Computed values

A Cl atom (in Cl5Si2; bonded to Si; one of 5 alike) of the adsorbed product of the step O-H* + Si2Cl6 → O-Si(SiCl3)Cl2* + HCl (SiCl3 = trichlorosilyl) on SiO$_2$ (amorphous, 4.1 surface OH per nm²) (coverage = 0.69/nm2) was studied in PBEsol ΔSCF on r2SCAN+rVV10 geometries (remark: not checked against measurements; one small patch, and a learned potential made the glass; the surface is metastable, as it has a lower form; the product may have lower forms), where its core-level Cl 2p3/2 binding-energy shift (relative to Cl bonded to Si in gaseous Si2Cl6) equals -0.65 eV. A Cl atom (in Cl3Sn; bonded to Sn, and to Ir of the surface; one of 3 alike) of reacted SnCl4 (split into Cl3Sn (on Ir) and Cl (on Ir)) on adsorbate-free Ir (111) facet (coverage = 0.98/nm2) was studied in PBEsol ΔSCF on r2SCAN+rVV10 geometries (remark: not checked against measurements; other products may be lower), where its core-level Cl 2p3/2 binding-energy shift (relative to Cl bonded to Sn in gaseous SnCl4, after adding the adsorbate-free surface's work function) equals -2.80 eV.